Simulation summary

HSE06 gives SrB2S4 in No. 9 a computed smallest direct gap of 3.55 eV.
r2SCAN predicts that CaMgGa in No. 189 has a solar absorption efficiency of a flat surface of 36 %, a localized surface plasmon resonance quality factor −ε1/ε2 at 300 nm of 0.94, a reflectance R at λ = 300 nm of 57 %, a visible light transmittance of a film 10 nm thick of 25 % and an absolute reflectance anisotropy between polarizations at 300 nm of 2 points.
PBEsol gives LuScPt2 in No. 225 (wavelength: 633, thickness: 10) a minimum plasma energy over polarizations of 6.93 eV, a plasma frequency anisotropy ωp,mid/ωp,max along the principal axes of 1, a reflectance R at λ = 633 nm of 57 %, a localized surface plasmon resonance quality factor −ε1/ε2 at 633 nm of 0.61, a color coordinate L* of 77 and a redness (a*) of -5.
r2SCAN gives Zr3GeO8 in No. 121 an E_form of -3.27 eV/atom.
HSE06 gives LiBe2H3I2 in No. 150 a computed E_gap of 4.68 eV.
r2SCAN+U gives La2CuFeO6 in Fm-3m a DOS effective mass of electrons mde of 1.52 m0, a minimum energy separation to the next conduction band for states near the CBM of 1.76 eV, an electron effective mass in the lightest direction of 0.82 m0, an electron effective mass in the heaviest direction of 0.82 m0, an energy separation to the next conduction band at the CBM of 1.97 eV and a hole DOS mass of 3.22 m0.
r2SCAN predicts that ordered K0.75Na0.25Ge in No. 63 has a volume per atom of 30.8 Å³ per atom.
r2SCAN predicts that beta-Lu2Si2O7 (temperature: 300) has a four-phonon contribution to the total scattering rate of heat-carrying phonons at 300 K (BTE, r2SCAN) of 11 % and a phonon mean free path at 50% cumulative lattice thermal conductivity at 300 K (BTE, r2SCAN) of 71.4 nm.
r2SCAN+rVV10 predicts that CuScS2 in P3m1 has an asymmetry parameter of the electric field gradient at the scandium site of 0.00 and a ⁴⁵Sc quadrupolar coupling constant CQ of 2.74 MHz.
HSE06 predicts that LiZnNb3O9 in No. 158 has a computed E_gap of 4.62 eV.
r2SCAN predicts that Rb2Au3 in No. 71 has a photon-energy span of the hyperbolic band of 0.11 eV, a chroma √(a*² + b*²) of 7, a color coordinate L* of 70, a redness (a*) of -6, a b* of -2 and a minimum plasma energy over polarizations of 2.12 eV.
r2SCAN+rVV10 gives LiCu2(BF4)F4 in P21/c a maximum local magnetic moment of 0.82 μ_B, a saturation magnetization of 0.00 T and a min(E_non-FM) − EFM of -4.7 meV per magnetic atom.